| formula | system | theory | remark | reactive adsorption energy from the gas (negative if exothermic) [eV] |
|---|---|---|---|---|
| CH2 adsorbed on α-cristobalite SiO2(101) with a mixed termination of 2.4 trimethylsiloxy and 2.4 OH nm⁻² | coverage 0.61 per nm², reacted: C2H5 (with CH3 from the surface, on Si) | r2SCAN+rVV10 | not checked against measurements; one of several forms of this termination; other products may be lower | -4.23 |